formula	case	method	remark	ground-state intrinsic atomic orbital charge q<sub>IAO</sub> of Si [e]
SiO<sub>2</sub>/Si(001) stack (structure 2)	Si atom (bonded to 3 O at 1.62 Å and 1 Si at 2.44 Å; 1.1 Å from the defect's centre; 2.3 Å into the amorphous SiO2 from the interface) at an O vacancy (charge 0; 1.4 Å into the amorphous SiO2 from the interface) in a stack	HSE06 hybrid DFT	one small model of the interface	1.48
SiO2 on the polar faces of 4H-SiC	Si atom (bonded to 3 O at 1.62 to 1.68 Å and 1 C at 1.85 Å; 2.6 Å from the defect's centre; 0.9 Å into the amorphous SiO2 from the interface at the C face (000-1) of 4H-SiC) at an O vacancy (charge -1; spin moment 1 μB; 1.7 Å into the amorphous SiO2 from the interface at the C face (000-1) of 4H-SiC) in a stack	HSE06 hybrid DFT	one small model of the interface	1.60